## 4H-silicon carbide, boron-boron pair (B$_{\mathrm{Si}}$–B$_{\mathrm{Si}}$), 4H polytype, charge -1, spin 1/2, on the hexagonal site of Si and the hexagonal site of Si, about C1 symmetry, nucleus: B with 4 C at 1.67 to 1.79 Å, part of the defect, 1.67 Å from the atom with the most spin
hybrid DFT (HSE06) results
C$_{Q}$(¹¹B): -0.55 MHz
EFG asymmetry parameter η: 0.74
site spin magnetisation (Voronoi-cell integration): -0.004 electrons
N$_{s}$↑ − N$_{s}$↓ in the atom's PAW sphere: -0.004 electrons
integrated p spin density inside the atomic PAW sphere: -0.009 electrons

## transition state in the aqueous cleavage of the P-O bond of [PH(O)2-OCH2CH3]⁻ by acid hydrolysis with H3O⁺, 3 further explicit waters, etchant at 1 mol/L, direct path with no adduct; at this point: P-O forms, P-O breaks and 2 H transfers
B3LYP-D4/C-PCM results
internuclear distance of the scissile P–O bond to the leaving group: 2.138 Å
magnitude of the imaginary frequency ν‡: 192 cm-1
P-O distance (forming bond): 2.056 Å
bond angle between the attacking and departing groups: 165 deg

## the reaction CH3C(CH2)NC* → CH2C(CH2)NC* + H* on Ni/Si-terminated NiSi(111)
harmonic transition-state theory on optB88-vdW//rev-vdW-DF2 results
remark: the same calculation in rev-vdW-DF2 missed its lab check on barriers; the surface itself rearranges; the barrier may be far too high, as the path may not begin at the reactant's lowest pose
log10 k$_{fwd}$ (s⁻¹) at 200 °C: 1.1
log10 k$_{fwd}$ (s⁻¹) at 300 °C: 3.2
log10 k$_{fwd}$ (s⁻¹) at 400 °C: 4.7

## amorphous Al2O3 with 7.2 OH per nm², reaction O-H* + MoCl5 → O-MoCl4* + HCl at a full inhibitor layer of butyltrihydroxysilane (bound by Si(nBu)(OH)3 + OH* → SiC4H11O3* + H2O; 3.6 per nm²), less one molecule per cell,, 1.11 nm² cell
HSE06-D3(BJ)//r²SCAN+rVV10 results
remark: not checked against measurements; a product has no bond to the surface, and might desorb; one patch of a glass that a learned potential made; the reference layer relaxed to a lower form; the slab has a lower form
reaction energy from the separated reactants to the adsorbed products: -1.90 eV

## wurtzite ZnO [P63mc], vacancy of O next to a vacancy of O, net spin 0 μB at charge +2 and 1 μB at charge +1
HSE06 + one-dimensional multiphonon theory results
remark: one charge is never the lowest (negative U); from an extrapolated curve; near or past the s-wave limit, so it only shows fast capture; such values missed their lab check badly, and real capture can be far faster
direct MPE electron capture cross section at 300 K (initial charge +2): 2.9e-13 cm²
direct MPE electron capture cross section at 150 K (initial charge +2): 1.5e-13 cm²
direct MPE electron capture cross section at 450 K (initial charge +2): 3.3e-13 cm²
electron trapping coefficient at 300 K via direct multiphonon emission, trap charge state +2 prior to capture: 6.8e-06 cm³/s
E$_{a}$ of the electron capture cross section around 300 K, defect initially in charge state +2: 0.01 eV

## CH$_{2}$C(CH)O adsorbate on Ru(10$\bar{1}$5)
r²SCAN+rVV10//rev-vdW-DF2 results
remark: the same calculation in rev-vdW-DF2 missed its lab check
ΔE$_{form}$ with CH$_{4}$, H$_{2}$O and H$_{2}$ gases as the energy reference: 2.22 eV

## gas-phase dissociative electron attachment e⁻ + nPrCOOH → nPr⁻ + HOCO, parent molecule: butyric acid
r²SCAN-D4//ωB97X-D3(BJ) results
remark: not checked against measurements
thermochemical threshold at 0 K: 3.92 eV

## regular O atom near the a-SiO$_{2}$/a-InGaZnO$_{4}$ interface (model 2), 4.4 Å into the amorphous InGaZnO4 from interface 2, total charge +1, reaction: O-H → H on another O, sought towards the channel's middle
r²SCAN + harmonic transition-state theory results
remark: one path at one site in one model; only H's modes are counted, with one too many at the saddle; no tunnelling; not checked against measurements
forward kinetic isotope effect, k$_{H}$/k$_{D}$, at 125 °C: 2.3
forward kinetic isotope effect, k$_{H}$/k$_{D}$, at 400 °C: 1.5

## diamond-cubic germanium [Fd$\bar{3}$m, cubic], fluorine-oxygen pair (F$_{\mathrm{i}}$–O$_{\mathrm{i}}$), at the measured lattice, charge -1, atom: F with 4 Ge at 2.13 to 2.72 Å and 1 O at 2.63 Å, part of the defect
DFT (r2SCAN) results
ground-state Bader charge of F: -0.82 e

## the second intermediate in the aqueous cleavage of the Ga-P bond of Ga(OH)2(H2O)-PH2 (a cluster model of GaP) by acetic acid, 3 further explicit waters, etchant at 1 mol/L, a path on which the metal first binds the new group; at this point: with the bond whole and a new group other than water on the metal
ωB97M-V/SMD//B3LYP-D4 results
Ga-P WBO (bond to leaving group): 0.47
IAO net charge q(Ga) of the central atom: 1.21 e
intrinsic atomic orbital (IAO) charge of the departing phosphorus: 0.24 e

## an isolated pair of neutral N and Rh atoms, lowest electronic state found, spin-unrestricted
scalar-relativistic r²SCAN results
2M_S at R = 0.45 Å: 2
2M_S at R = 0.5 Å: 2
2M_S at R = 0.6 Å: 2
2M_S at R = 0.7 Å: 0.00
2M_S at R = 0.8 Å: 0.00
2M_S at R = 0.9 Å: 0.00

## amorphous InGaZnO$_{4}$, O atom (bonded to 1 In, 2 Ga and 1 Zn; 3.94 Å from the defect) at interstitial H (charge -1; as H on metal; nearest metals Ga at 1.9 Å, In at 1.9 Å, Ga at 3.2 Å, Ga at 3.2 Å and Ga at 3.4 Å)
DFT (r2SCAN) results
remark: not checked against measurements; a learned potential made the glass; usually not the lowest form at this charge; includes a lasting rearrangement of the glass; without the cell's charged background, about 0.2 eV higher per unit of positive charge; with the core hole its sign may differ
initial-state O 1s core-level shift (CLS) from the mean O binding energy in the defect-free film: 0.57 eV
initial-state contribution to the O 1s binding energy shift, referenced to the same atom with no defect present: 0.05 eV

## hydroxylated monoclinic ZrO2(-111), with 4.5 bridging OH per nm², reaction O-H* + HfCp2Cl2 → O-Hf(C5H5)Cl2* + CpH (HfCp2Cl2 = dichlorobis(cyclopentadienyl)hafnium), 1.33 nm² cell
ωB97M-V//r²SCAN+rVV10 results
remark: r2SCAN+rVV10 missed its lab check on barriers; a higher saddle may lie on the way; a lower path may exist; other bonds change too
apparent activation energy relative to the separated reactants: -0.32 eV
highest energy barrier from a minimum lying on the path itself: 1.64 eV

## the gas-phase dissociation CCl3I → CCl3 + I
PBE0-D3(BJ)//ωB97X-D3(BJ) results
remark: not checked against measurements
0 K bond dissociation energy: 1.51 eV

## Mg and Zr co-doped wurtzite GaN (16.7% and 16.7% of cation sites, respectively), no applied stress, one quasirandom Ga$_{32}$Mg$_{8}$Zr$_{8}$N$_{48}$ supercell, single-domain homogeneous reversal by way of the h-BN-type structure
DFT (LDA) results
remark: the same calculation in r2SCAN+rVV10 missed its lab check; real films switch at far lower fields
intrinsic coercive field from the maximum slope of the switching path, forward: 20.7 MV/cm
intrinsic switching field from the maximum slope of the energy path, backward: 21.4 MV/cm

## W ad-cluster of 3 atoms on Si(111) with full H termination, one H to each top Si atom, best structure found, including reacted configurations
DFT (PBEsol) results
remark: the same calculation in r2SCAN+rVV10 missed its lab check; it reacts with the surface, and a lower structure may well be missing
binding energy per atom relative to isolated adatoms (positive = bound): 0.41 eV
energy per metal atom referenced to the bulk phase of the metal: 2.64 eV
average energy per atom needed to remove all atoms of the cluster from the surface to vacuum as free atoms: 6.51 eV

## wurtzite gallium nitride [P6$_{3}$mc, hexagonal], lithium dopant on a gallium site (Li$_{\mathrm{Ga}}$), charge 0, spin 1, about Cs symmetry, nucleus: N with 3 Ga at 1.95 Å and 1 Li at 2.33 Å, with the most spin, mean of 2 alike
PBEsol on HSE06 geometries results
isotropic ¹⁴N hfcc: 7.14 MHz
nitrogen-14 anisotropic hyperfine parameter (A∥ − a)/2: 10.5 MHz
C$_{Q}$(¹⁴N): 1.51 MHz
site spin magnetisation (Voronoi-cell integration): 0.479 electrons

## polar Pca2₁ HfO$_{2}$ containing Y on 12.5% of cation sites together with compensating O-site vacancies on 3.12% of O sites, (111) film, biaxial strain ε = +2%, one quasi-random cation arrangement in a Hf$_{28}$Y$_{4}$O$_{62}$ cell
DFT (PBEsol) results
remark: not checked against measurements
a lattice parameter: 5.266 Å
lattice constant b: 5.102 Å
unit-cell parameter c: 5.130 Å

## gas-phase dissociation GaHMeCl → GaHCl + CH3
CCSD(T)//ωB97X-D3(BJ) results
remark: not checked against measurements
0 K bond dissociation energy: 3.23 eV

## bare Ir(111), intact adsorbed Ru(EtCp)2, coverage 0.98 per nm²
r²SCAN on r²SCAN+rVV10 geometries results
remark: partly dissociated, with a bond stretched by over 18%; at best metastable, as a reacted form is lower
surface work function in the presence of the adsorbate: 3.35 eV

## free pair of neutral boron and cesium atoms, lowest electronic state identified
scalar-relativistic r²SCAN results
E(next) − E(lowest) for the electron configurations found at R = 0.35 Å: 0.36 eV
E(next) − E(lowest) for the electron configurations found at R = 0.5 Å: 0.29 eV
E(next) − E(lowest) for the electron configurations found at R = 0.6 Å: 0.09 eV
E(next) − E(lowest) for the electron configurations found at R = 0.7 Å: 0.33 eV
E(next) − E(lowest) for the electron configurations found at R = 0.8 Å: 0.28 eV
E(next) − E(lowest) for the electron configurations found at R = 0.9 Å: 0.52 eV

## disilicon dinitride oxide (Si$_{2}$N$_{2}$O) [Cmc2$_{1}$, orthorhombic], aluminum dopant on a silicon site (Al$_{\mathrm{Si}}$), lowest-energy structure taken separately for each charge
HSEsol results
remark: not checked against measurements
(+1/0) charge transition level above the VBM: 0.01 eV
pressure coefficient of the (+1/0) transition level relative to the valence band maximum: 12 meV/GPa
pressure coefficient of the depth of the (+1/0) charge transition level below the conduction band edge: 47 meV/GPa

## wurtzite AlN [P63mc], Na on Al's site, in its lowest form at each charge
hybrid DFT (HSE06) results
remark: not checked against measurements
lowest eigenvalue of the elastic dipole tensor in charge state -2, with the Fermi level at the VBM (positive for lattice expansion): -0.7 eV
middle of the three eigenvalues of the elastic dipole P, charge state q = -2, Fermi level pinned at the VBM, P > 0 for expansion: 22.4 eV
largest principal value of the elastic dipole tensor in charge state -2 with the Fermi level at the VBM (positive for lattice expansion): 22.4 eV

## amorphous indium zinc oxide with an atomic In:Zn ratio of 1:3, O atom (bonded to 2 In and 2 Zn at 1.94 to 2.21 Å), defect-free, melt-quenched sample 4
HSE06 on r²SCAN geometries results
remark: such values missed their lab check; a learned potential made the glass
C_Q(¹⁷O): -1.00 MHz

## pristine Cu(111), C atom (bonded to 2 F and C, and to Cu of the surface; one of 2 alike) of intact adsorbed hexafluorobutadiene, surface coverage 1.14 nm⁻²
r²SCAN+rVV10 results
shortest C–F bond: 1.36 Å
longest C–F bond length: 1.38 Å
bond length d(C-C): 1.50 Å
distance from adsorbate C to the bonded surface Cu atom: 2.03 Å
Δz above the uppermost heavy atom of the adsorbate-free surface: 2.1 Å

## organosilicate glass (SiCOH) with CH3/Si = 2/3 (Si$_{27}$C$_{18}$O$_{45}$H$_{54}$ model), reaction Si-O + NH3 → Si-NH2 + H-O of one molecule with one Si-O bond, single typical site: bond length 1.63 Å, Si under attack with 3 O and 1 C neighbors, departing O with 2 Si neighbors and a bond angle of 148°
r²SCAN on r²SCAN+rVV10 geometries results
remark: not checked against measurements; the glass is a bond-switching model
encounter complex energy relative to the infinitely separated molecule and glass: 0.02 eV

## amorphous MoO$_{3}$, OH coverage 4.1 nm⁻² (native MoOx model), reaction O-H* + Hf(NMe2)4 → O-Hf(NMe2)3* + HNMe2 (Hf(NMe2)4 = tetrakis(dimethylamido)hafnium) at a full inhibitor layer of butanethiol (bound by BuSH + OH* → C4H9S* + H2O; 4.1 per nm²), less one molecule per cell,, surface cell area 1.46 nm², p = 10 Pa
transition-state theory on optB88-vdW//r²SCAN+rVV10 results
remark: not checked against measurements; an upper limit; one patch of a glass that a learned potential made; with estimated vibrations
log10 of the net turnover frequency in s⁻¹ at 150 °C, neglecting competing reactions: 4.1
log10 of the net turnover frequency in s⁻¹ at 250 °C, neglecting competing reactions: 4.1
log10 of the net turnover frequency in s⁻¹ at 350 °C, neglecting competing reactions: 4.0

## freestanding rutile-type SnO$_{2}$ (P42/mnm) nanosheet with (100) faces and a thickness of 6 cation layers, 2×1 cell, with 1 × (O replaced by 2 Cl) on each face per 30 Å² cell
r²SCAN on r²SCAN+rVV10 geometries results
remark: not checked against measurements
surface energy σ (mean of both faces, relative to the crystal and free HCl and H2O at 0 K): 0.8 J/m^2
energy relative to the bulk rutile (P42/mnm) phase and free HCl and H2O at 0 K: 258.6 meV per cation
substitution energy per O replaced with 2 Cl, relative to the clean slab, with HCl as reactant and H$_{2}$O as by-product (negative if exothermic): -1.204 eV
abs. face-to-face vacuum-level offset: 0.00 eV

## free pair of neutral strontium and zirconium atoms, lowest-lying state found, measured from the free-atom dissociation limit
scalar-relativistic r²SCAN results
remark: not checked against measurements
interatomic potential energy U(r) at r = 0.7 Å: 754.2 eV
interatomic potential energy U(r) at r = 0.8 Å: 478.3 eV
interatomic potential energy U(r) at r = 0.9 Å: 310.9 eV
interatomic potential energy U(r) at r = 1 Å: 204.2 eV

## gas-phase ligand exchange between AlCl3 and Al(CH3)3 to form Al(CH3)Cl2 and Al(CH3)2Cl
r²SCAN-D4//ωB97X-D3(BJ) results
remark: not checked against measurements
reaction enthalpy ΔH$_{r}$ (298 K): -35.6 kJ/mol

## SiH$_{2}$ adspecies on the Si termination of tetragonal WSi$_{2}$(112)
rev-vdW-DF2 results
remark: this method missed its lab check
formation energy with SiH$_{4}$(g) and H$_{2}$(g) as reference states: -0.67 eV

## step in which adsorbed WOCl$_{4}$ and adsorbed Al react to give adsorbed WOCl$_{3}$ and adsorbed AlCl on W(110)
harmonic transition-state theory on RPBE//rev-vdW-DF2 results
remark: the barrier may be too low, as DFT didn't follow the whole path
log10 of the site-normalized forward rate constant in s⁻¹ at unit coverages, 200 °C: 8.8
log10 of the site-normalized forward rate constant in s⁻¹ at unit coverages, 300 °C: 9.6
log10 of the site-normalized forward rate constant in s⁻¹ at unit coverages, 400 °C: 10.1
300 °C reverse rate constant per site at unit coverages, log10(k/s⁻¹): -5.7